DFT results

- bare r-SnO<sub>2</sub>(110) (rutile phase), surface Sn atom (bonded to 5 O, and to O of the adsorbate; 1.5 Å below the adsorbate-free surface's top heavy atom; one of 2 alike) beside reacted HCOOH (split into CHO2 (on Sn) and H (on O)), adsorption density 0.78 nm⁻²: r²SCAN+rVV10 (remark: other products may be lower) shortest bond length Sn-O 2.05 Å, longest bond length Sn-O 2.07 Å, bond length Sn-O (to the adsorbate) 2.14 Å